Crystal  Symmetry  Case  Method  Remark  Result
Si–Si bond cleavage in the silicon cluster model SiH(SiH₃)(OH)-SiH₃ by OH⁻ in the presence of N(CH₃)₄⁺ in aqueous solution  -  associative mechanism, 3 additional explicit waters, preformed etchant complex at 1 mol/L  r2SCAN-D4/SMD//B3LYP-D4  this method missed its lab check; the change with temperature is unreliable  log10 of the per-bond transition state theory rate in s⁻¹ at 80 °C with 1 M preformed etchant complex 4.6
rearranged form of amorphous SiO2 with OH, then modified (added HF: 5.5 per nm²)  -  recoil ejection of SiF3 from the surface, kick along the outward normal to the group SiF3 as a whole, which has 2 Si-O bonds to the surface and whose Si lies 1.77 Å below the highest atom, 1.45 nm² cell at 0 K, one trajectory after a recoil of 23.74 eV  r2SCAN molecular dynamics  a learned potential made the glass  instantaneous restoring force experienced by the SiF₃ moiety at time 7.34 fs 6.97 eV/Å; instantaneous restoring force experienced by the SiF₃ moiety at time 14.55 fs 7.40 eV/Å; instantaneous restoring force experienced by the SiF₃ moiety at time 22.77 fs 6.48 eV/Å; instantaneous restoring force experienced by the SiF₃ moiety at time 32.82 fs 5.85 eV/Å; instantaneous restoring force experienced by the SiF₃ moiety at time 42.44 fs 5.30 eV/Å; instantaneous restoring force experienced by the SiF₃ moiety at time 55.77 fs 4.20 eV/Å
AlI3 adsorbed on Al-terminated Al3Ta(110) precovered with 17.2 Al per nm²  -  1.4 nm² cell  optB88-vdW//rev-vdW-DF2  the same calculation in rev-vdW-DF2 missed its lab check on clean surfaces  energy of adsorption (negative = exothermic) -1.66 eV; change in E_ads with respect to the pristine surface (positive = less strongly bound) 0.94 eV
AlN  P6₃mc  Se replacing N at an edge-type threading dislocation with an a-type Burgers vector, Burgers vector 1/3⟨11-20⟩, line along [0001], glide plane (1-100), core structure: 4 ring, one defect per 10.0 Å of line  r2SCAN meta-GGA  not checked against measurements  core-site defect level (+1/0) above bulk E_v 2.68 eV; bulk defect level (+1/0) above E_v 4.60 eV
hexagonal La₂O₃(0001) + 1.7 HCl/nm² (adsorbed on the bare surface)  -  1.20 nm² surface cell  rev-vdW-DF2//r2SCAN+rVV10  -  change in vacuum level on surface modification, aligned to the potential in the slab interior 0.35 eV
gaseous MoCp2H  -  name: bis(cyclopentadienyl)hydridomolybdenum  binary-encounter-Bethe (BEB) theory on G0W0 levels//ωB97X-D3(BJ)  not checked against measurements  Maxwellian EII rate coefficient at kT_e = 2 eV 2.8e-15 m³/s; Maxwellian EII rate coefficient at kT_e = 3 eV 1.4e-14 m³/s; Maxwellian EII rate coefficient at kT_e = 5 eV 6.4e-14 m³/s; Maxwellian EII rate coefficient at kT_e = 10 eV 2.7e-13 m³/s
a single Ta adatom at an A step (with a square microfacet) of Pt(111)  -  -  DFT (PBEsol)  the same calculation in r2SCAN+rVV10 missed its lab check on barriers; the adatom is metastable, as it's lower once it enters or rearranges the surface  migration barrier on the upper terrace, by hopping 0.140 eV; step-edge diffusion barrier (hopping along the step's foot) 1.065 eV; energy barrier for an adatom at the upper step edge to hop down to the lower terrace 1.423 eV; Ehrlich–Schwöbel barrier via hopping (saddle-point energy at the step minus that on the terrace) 1.106 eV; interlayer diffusion barrier by the exchange (push-out) mechanism, from the upper step edge 0.029 eV; ESB for descent by exchange (descent transition state relative to terrace transition state) -0.289 eV
rhombohedral LaAlO₃  R-3c  nitrogen-silicon pair (N_O–Si_Al), charge 0, atom: Al with 5 O at 1.91 to 1.94 Å and 1 N at 1.95 Å, 2.0 Å from the defect  r2SCAN ΔSCF  such values missed their lab check, which had only other elements  change in aluminum 2p binding energy from its perfect-crystal value -0.23 eV; initial-state term of ΔE_B(Al 2p) (defective minus perfect crystal) -0.15 eV; screening contribution to the Al 2p binding-energy shift with respect to the pristine crystal -0.08 eV
baddeleyite-type HfO₂  -  silicon-tungsten pair (Si_Hf–W_Hf), most favourable atomic arrangement for each defect charge  HSE06 hybrid DFT  not checked against measurements  relaxation volume of the defect with charge 0 -3.7 Å^3
RuO₂  P4₂/mnm  He bound to the O vacancy, He coordinated by 3 Ru and 1 O  r2SCAN meta-GGA  run without spin, though r2SCAN would give the crystal moments  nearest He–Ru separation 2.06 Å; nearest He–O separation 2.59 Å; distance from He to the nearest ideal O lattice site (vacant) 0.13 Å
GaN  -  boron-beryllium pair (B_Ga–Be_Ga), total spin moment of 1 μB in the 0 charge state and 0 μB in the -1 charge state  HISS  the pair isn't bound at some charges; such values missed their lab check  vertical photoluminescence energy for electron capture at charge 0 1.55 eV; vertical valence-band-to-defect transition energy, initial charge 0 2.51 eV
ordered Hf₀.₅Zr₀.₅O₂  Pc  lanthanum-nitrogen pair (La_Hf–N_O), polar orthorhombic, layer-by-layer Hf/Zr ordering on (001), defect charge +1, total spin 1/2, O site (nearest neighbors: 2 Hf + 2 Zr, avg. 2.19 Å), defect point group ≈ C1  DD-PBE0 on HSE06 geometries  this charge is never the stable one  total spin-up minus spin-down population of the Hf atoms 0.00 electrons; total spin-up minus spin-down population of the La atoms 0.00 electrons; total spin-up minus spin-down population of the N atoms 0.66 electrons; total spin-up minus spin-down population of the O atoms 0.34 electrons; total spin-up minus spin-down population of the Zr atoms 0.00 electrons
solid Mo(C9H14N2)(CO)5 (C9H14N2 has SMILES C=CCN1[C-]=[N+](CC=C)CC1)  -  molecular crystal, SG P21/c, 4 f.u./primitive cell, hypothetical packing modeled on the W analog  r2SCAN+rVV10//rev-vdW-DF2  the same calculation in rev-vdW-DF2 missed its lab check on differences between like compounds; melting and decomposition are ignored  decadic logarithm of the saturation pressure p_sat in Pa at 25 °C -4.4; decadic logarithm of the saturation pressure p_sat in Pa at 50 °C -2.6; decadic logarithm of the saturation pressure p_sat in Pa at 100 °C 0.3; decadic logarithm of the saturation pressure p_sat in Pa at 150 °C 2.5; equilibrium sublimation temperature at p = 1 Torr 414 K
gas-phase DEA channel Cr(CO)₅(N₂) + e⁻ → Cr(CO)₄(N₂)⁻ + CO  -  -  ωB97M-V//ωB97X-D3(BJ)  not checked against measurements; the double hybrid and the other functionals disagree  thermodynamic threshold energy at 0 K -0.11 eV
monoclinic ZrO2  P21/c  Cl on O's site next to Ga on Zr's site, charge -1, spin 1/2, on the O site with 3 Zr at a mean 2.09 Å, about C1 symmetry, nucleus: Zr with 7 O at 2.05 to 2.30 Å, 5.64 Å from the atom with the most spin  HSE06 hybrid DFT  hardly checked against measurements for such a metal; this charge is never the stable one; much of the isotropic part may be the PAW potential's error; the isotropic part is numerically unsure by about 3 MHz; the orbital term is left out, and may be large; the isotropic part lacks core polarization  A(⁹¹Zr) principal value (smallest in magnitude) -5.57 MHz; A(⁹¹Zr) principal value (middle in magnitude) -6.54 MHz; largest-magnitude principal value of the ⁹¹Zr hyperfine tensor -6.95 MHz
ZnO  -  platinum at an interstitial site (Ptᵢ), chemical potentials referenced to the elemental phases  rev-vdW-DF2 with HSE06 band edges  a lower state may be missing; not checked against measurements  preferred defect charge q with the electron chemical potential at mid-gap 1 e